Computed values

Calculations on the (100) surface of Mg6AuZn (I4/mmm) (11.4 Å film) with DFT-PBEsol yield a surface energy of 0.82 J/m².

Calculations on the (010) face of orthorhombic AgCu5 (Amm2, #38) (film thickness 6.6 Å) with DFT-r2SCAN yield a surface energy of 1.50 J/m².

With r2SCAN+rVV10, we obtain for the (100) face of tetragonal La2FeAlO6 (I4/m, #87) (film thickness 8.1 Å) (remark: not the ground state; doubtful: it includes the strain energy of another functional's geometry) a surface energy of 1.45 J/m².

Calculations on the (11-20) face of hexagonal PtPd (P-6m2, #187) (film thickness 9.5 Å) with DFT-HSE06 (remark: doubtful: it includes the strain energy of another functional's geometry) yield a surface energy of 1.74 J/m².

Calculations on the (110) face of orthorhombic IrPdSi2 (Pmc21, #26) (film thickness 9.0 Å) with BEEF-vdW (remark: doubtful: it includes the strain energy of another functional's geometry) yield a surface energy of 1.58 J/m².

Calculations on the (010) face of monoclinic TaNbCo2 (P21/m, #11) (film thickness 7.8 Å) with MACE-MPA-0 (machine-learned potential) yield a surface energy of 2.16 J/m².

With PET-OMat-S (machine-learned potential), we obtain for the (100) face of tetragonal YIr2GaSi (P4/nmm, #129) (film thickness 8.1 Å) a surface energy of 1.55 J/m².

Calculations on the (010) face of monoclinic V2Se3 (P21/m, #11) (film thickness 9.8 Å) with DFT-HSE06 (remark: doubtful: it includes the strain energy of another functional's geometry) yield a surface energy of 0.62 J/m².

With PET-OMat-S (machine-learned potential), we obtain for the (101) surface of MgTi (P4/nmm) (13.7 Å film) a surface energy of 1.24 J/m².

With DFT-r2SCAN, we obtain for the (110) face of tetragonal Ca5Ga (P4/mmm, #123) (film thickness 5.3 Å) a surface energy of 0.53 J/m².

With DFT-PBEsol, we obtain for the (11-20) face of rhombohedral strontium hexafluorotitanate (SrTiF6) (R-3m, #166) (film thickness 7.2 Å) a surface energy of 0.06 J/m².

Calculations on the (100) face of tetragonal Ni4Au3 (I4/mmm, #139) (film thickness 6.9 Å) with PET-OMat-S (machine-learned potential) yield a surface energy of 1.47 J/m².

With AM05, we obtain for the (100) face of tetragonal HgZn2SSe2 (I-4m2, #119) (film thickness 6.0 Å) a surface energy of 0.39 J/m².

Calculations on the (110) surface of Ti8C3N2 (C2/m) (10.2 Å film) with PET-MAD-S 1.6 (machine-learned potential) yield a surface energy of 2.54 J/m².

Calculations on the (110) surface of Ru2AlSi (P4/mmm) (6.2 Å film) with PET-OMAD-S (machine-learned potential) yield a surface energy of 2.24 J/m².

Calculations on the (001) face of tetragonal IrIn2O6 (P42/mnm, #136) (film thickness 4.9 Å) with MACE-MPA-0 (machine-learned potential) yield a surface energy of 1.26 J/m².